DFT results

Calculations on an Al–O defect pair (Al_Si–O_i) in c-elemental silicon (charge +1, atom: O with 1 Al at 1.79 Å and 2 Si at 1.81 Å, part of the defect) with r²SCAN ΔSCF (remark: such values missed their lab check; one k-point can split like atoms by about 0.3 eV) yield an O 1s core-level binding energy shift relative to interstitial O in charge state 0 of 1.60 eV, an O 1s BE shift due to initial-state effects, relative to the O_i defect at q = 0 of 2.03 eV and an O 1s XPS shift due to final-state effects (referenced to interstitial oxygen in the 0 charge state) of -0.43 eV.

With DFT (r2SCAN), we obtain for Ge on Ga's site next to interstitial H in wurtzite GaN [P63mc] (charge 0) (remark: such values missed their lab check) an initial-state ΔBE(N 1s) vs. defect-free crystal (single atom at r = 1.9 Å from defect center) of 0.27 eV, an initial-state N 1s core-level binding-energy shift relative to the perfect crystal, averaged over 2 atoms 2.0 Å from the defect center of 0.11 eV, an initial-state ΔBE(N 1s) vs. defect-free crystal (single atom at r = 2.8 Å from defect center) of 0.34 eV, a N 1s binding energy shift from the defect-free crystal in the initial-state approximation, for one atom 2.9 Å from the defect centre (lower value of 2 site types at this distance) of -0.21 eV and an initial-state N 1s core-level binding energy shift relative to the pristine crystal, averaged over 2 atoms at 2.9 Å from the defect center (higher value of 2 inequivalent site types at that distance) of -0.07 eV.

Calculations on a surface W atom (bonded to 10 W, and to Si of the adsorbate; level with the adsorbate-free surface's top heavy atom) beside reacted SiMe2(NMe2)2 (split into C5H15N2Si (on W) and CH3 (on W)) on clean (110) surface of tungsten (surface coverage 0.88 nm⁻²) with RPBE ΔSCF on r²SCAN+rVV10 geometries (remark: its lab check passed, but had no case like this; other products may be lower) yield a W 4f7/2 core-level binding energy relative to E_F (calibrated against one experimental peak) of 30.96 eV and a XPS chemical shift of W 4f7/2 from the substrate component of -0.43 eV.

With rev-vdW-DF2, we obtain for pseudomorphic Re on Zr(0001) (remark: the same calculation in r2SCAN+rVV10 missed its lab check on wetting) a film growth energy per atom for ML 1 with unstrained bulk metal as the reference (negative sign = wetting) of 1.32 eV, a ΔE_f (ML 2) per atom vs. unstrained bulk metal of 0.72 eV, a ΔE_f (ML 3) per atom vs. unstrained bulk metal of 0.83 eV, a γ(1 ML/substrate) − γ(bare substrate), with μ_metal = E_bulk of 2.37 J/m2, an adsorption energy per atom of the first monolayer, free-atom reference (positive = exothermic) of 6.76 eV and an overlayer-to-subsurface energy difference per atom, E_sub − E_surf, for the first ML capped by one substrate layer of -0.95 eV.